formula; space group; case; theory; remark; result
LiLa2AuO2Se2; P-4m2; +0.8% (001) biaxial strain; GGA-PBEsol; -; volume 18.7 Å³/atom
YSc5N6; P-3m1; -; PET-MAD-S 1.6 (machine-learned potential); -; lowest optical phonon at the zone centre (negative if imaginary) 104.3 cm⁻¹
TaW5Nb2; I4/mmm; fixed TaW5Mo2 cell; HSE; -; calculated band gap 0.00 eV
CuInSiO4; Imma; -; r²SCAN; -; "lattice constant a 5.727 Å; lattice constant b 6.983 Å; lattice constant c 7.714 Å; density 5.823 g/cm³; mean distance to the nearest neighbour 1.743 Å"
Zr4C3O; Pm-3m; -; GGA-PBEsol; -; "transverse speed of sound in a polycrystal 4.956 km/s; elastic Debye temperature 703.7 K"
ordered AgAlTe0.5Se1.5; C2; -; rSCAN; -; calculated smallest direct gap 1.643 eV
HfMnAu4; C2/m; -; LDA (VWN); -; magnetic moment 0.70 μB/atom
HfCuSn; F-43m; fixed HfIrSn cell; GGA-PBEsol; -; calculated band gap 0.00 eV
Ta2VIr3Rh3Zn3; Imm2; -; r2SCAN+D3(BJ); -; calculated band gap 0.00 eV
cubic ZrO2; -; -; WC; -; lowest optical phonon at the zone centre (negative if imaginary) 244.3 cm⁻¹
LiBF4; Cmcm; -; HSE06+BSE; -; "binding energy of the lowest direct exciton 2.355 eV; energy of the lowest bright exciton 8.818 eV; refractive index at 589 nm with excitons 1.361"
ordered PbS0.8Se0.2; C2/m; -; PET-OMat-S (machine-learned potential); -; volume 27.6 Å³/atom
Fr2RbH3; I4/mmm; -3% biaxial strain in the (100) plane; revTPSS; -; "energy relative to the unstrained cell 4.473 meV/atom; mean in-plane stress, positive in tension -0.714 GPa"
InBiS3; C2/m; -; PET-OMAD-S+D3(BJ) (machine-learned potential); -; formation energy -0.54 eV/atom
CaZn; Pm-3m; -; PET-OMat-S (machine-learned potential); -; volume 25.1 Å³/atom
FePt4; C2/m; -; optB86b-vdW; -; magnetic moment 0.70 μB/atom
Hf2GaC; R-3m; -; HSE; without LO-TO splitting; highest zone-center phonon 610 cm-1
VAgGa; P4/nmm; -; PET-MAD-S 1.6 (machine-learned potential); -; "shear modulus (Hill average) 50.00 GPa; Young's modulus (Hill average) 130.7 GPa; elastic constant C11 169.0 GPa; elastic constant C12 103.7 GPa; elastic constant C13 88.80 GPa; elastic constant C33 132.1 GPa"
Sc2Zr2CoNiZn2; I4mm; at 2 GPa; r²SCAN; -; lowest optical phonon at the zone centre (negative if imaginary) 79.42 cm⁻¹
Ba2AuCu; Fm-3m; -; GGA-PBEsol; -; "lowest optical phonon at the zone centre (negative if imaginary) 52.19 cm⁻¹; electron-phonon coupling constant λ 0.651; electrons' mean free path at 300 K 4.111 nm"
PtNiAgAl3; P4mm; -; LAK; -; calculated band gap 0.00 eV
Rb2PdS2; Immm; -; r2SCAN+D3(BJ); without LO-TO splitting; highest zone-center phonon 322 cm-1
Ta2NbAsP2; Amm2; -3% uniaxial strain along [001]; r²SCAN; without LO-TO splitting; highest zone-center phonon 383 cm-1
ordered Zn0.75Cd0.25S0.25Se0.5Te0.25; P1; under uniaxial strain of +0.8% in the [001] direction; r2SCAN0; -; calculated smallest direct gap 2.903 eV